Computed values

When the tungsten molybdenum rhenium sulfide WMo2ReS8 [P3m1] (+3% [1-100]/[11-20] shear strain) is calculated with PBE+D3(BJ), the average DOS within approximately ±0.4 eV of the Fermi level is 0.257 states/eV per atom, the strain energy is 3.811 meV atom⁻¹ and the shear component of the stress tensor is 2.330 GPa.

When the lutetium nickel phosphide LuNi4P2 [P4_2/mnm] is calculated with r2SCAN meta-GGA, the average DOS within approximately ±0.4 eV of the Fermi level is 0.659 states/eV per atom.